Simulation summary

When Y on La's site next to Y on La's site in hexagonal La2O3 [P-3m1] (charge -1, spin 1/2, about C1 symmetry, nucleus: La with 7 O at 2.31 to 2.74 Å, 3.97 Å from the atom with the most spin) is calculated with DFT-HSE06 (remark: the defect's images may have set the spin's place; the isotropic part lacks core polarization), the principal ¹³⁹La hyperfine value (smallest in size) is 14.9 MHz, the principal ¹³⁹La hyperfine value (middle in size) is 15.1 MHz and the principal ¹³⁹La hyperfine value (largest in size) is 16.1 MHz.